Computed values

* amorphous InGaZnO4 (cooled at 270 K/ps), O atom (neighbours Ga at 1.82 Å (which has 4 O), In at 2.10 Å (5 O), In at 2.45 Å (6 O)), defect-free, quenched sample 4, rearranged to a lower form, 1 eV broadening, energy scale calibrated to ZnO's measured peak: r²SCAN with a full core hole (remark: such values missed their lab check; a learned potential made the glass) photon energy at which the O K-edge absorption cross section first reaches 0.25 Mb 531.23 eV, O K-edge absorption centroid position in the 528–548 eV window 538.32 eV, position of the 1st of 4 absorption peaks at the O K edge 533.4 eV, energy of the 2nd of 4 peaks in the O K-edge XANES 536.7 eV, hν at O K-edge XAS peak 3 of 4 538.4 eV, O K-edge XANES peak energy (peak 4 of 4) 547.3 eV